Q: What does PBEsol give for Fe2Ta3 (#139)?
A: The total magnetic moment per atom is 0.62 Bohr magnetons per atom.

Q: What does PBEsol give for CMoV (#156) (superlattice with a 3 + 3 repeat)?
A: The cell volume per atom is 11.5 Å3/atom.

Q: What does PBEsol give for BaCaMgSr (#6) (superlattice with a 2 + 2 repeat)?
A: The near-Fermi-level density of states (DOS, window half-width ≈ 0.4 eV) is 1.196 states/eV per atom, the Hill-averaged shear modulus GH is 5.59 GPa, the Young's modulus (Voigt–Reuss–Hill average) is 14.94 GPa, the ν (Hill average) is 0.335, the vL (polycrystal) is 2.833 km/s and the speed of sound (shear waves, polycrystal) is 1.410 km/s.

Q: What does r2SCAN give for InPtTi (#194)?
A: The unit-cell edge length a is 4.622 Å, the c-axis lattice parameter is 5.638 Å, the density is 11.39 g/cm^3, the average nearest-neighbour interatomic distance is 2.719 Å and the average distance from Pt to its 11 nearest neighbors is 2.886 Å.

Q: What does PET-MAD-S 1.6 (machine-learned potential) give for GeSSc2 (#166)?
A: The cell volume per atom is 19.5 Å3/atom.

Task: estimate the rev-vdW-DF2 result for 3R-niobium disulphide.
Answer: near-Fermi-level density of states (DOS, window half-width ≈ 0.4 eV) 0.721 states/eV per atom

Q: What does WC give for Al3AsGa3N3P2 (#6) (superlattice with a 1 + 1 repeat)?
A: The near-Fermi-level density of states (DOS, window half-width ≈ 0.4 eV) is 0.040 states/eV per atom.

Task: estimate the r2SCAN+rVV10 result for a freestanding sheet of Mn2SSe2 (remark: doubtful).
Answer: work function φ 5.66 eV

Task: estimate the PBEsol result for CrMoP2 (#187) (superlattice with a 4 + 4 repeat).
Answer: near-Fermi-level density of states (DOS, window half-width ≈ 0.4 eV) 0.529 states/eV per atom

Task: estimate the PBEsol result for HfTiCo2Pd2In2 (P4/nmm) (2 + 2 superlattice).
Answer: enthalpy of formation -0.49 eV atom⁻¹

Q: What does HSE06 give for ordered Cd0.5Hg0.5Te (#129) (superlattice with a 2 + 2 repeat)?
A: The near-Fermi-level density of states (DOS, window half-width ≈ 0.4 eV) is 0.430 states/eV per atom.

Q: What does PBEsol give for FeNi2W (#123)?
A: The enthalpy of formation is -0.06 eV atom⁻¹.

Task: estimate the PBEsol result for Ni2BC (Amm2) (1 + 1 superlattice).
Answer: cell volume per atom 7.9 Å3/atom

Task: estimate the MACE-MPA-0 (machine-learned potential) result for FePdNi4 (P-3m1) (2 + 2 superlattice).
Answer: enthalpy of formation 0.05 eV atom⁻¹

Task: estimate the LDA result for ordered GeHf0.5Zr0.5O3 (#6) (superlattice with a 1 + 1 repeat).
Answer: calculated Eg 3.45 eV

Q: What does LDA give for AgAsS (Pnma)?
A: The calculated Eg is 0.00 eV.